Computed values

PBEsol gives Cu2GaO4Sc (space group P-3m1) (1 + 1 superlattice) an enthalpy of formation of -1.90 eV atom⁻¹.